DFT results

Calculations on a La substitutional on Al neighboring a C substitutional on Al in α-Al2O3 (charge 0, spin 1/2, about C1 symmetry, nucleus: O with 1 C at 1.34 Å and 2 Al at 1.90 to 2.05 Å, 1.34 Å from the atom with the most spin) with r²SCAN on HSE06 geometries yield an oxygen-17 quadrupole coupling constant (QCC) of -8.03 MHz and an atomic spin population (Voronoi partitioning) of 0.066 electrons. With r²SCAN on HSE06 geometries, we obtain for a Sc substitutional on Hf neighboring a Nb substitutional on Hf in baddeleyite-type HfO2 (charge +1, spin 1/2, about C1 symmetry, nucleus: O with 2 Hf at 2.15 to 2.23 Å and 1 Sc at 2.19 Å, with the most spin) an oxygen-17 quadrupole coupling constant (QCC) of -11.7 MHz and an atomic spin population (Voronoi partitioning) of 0.684 electrons.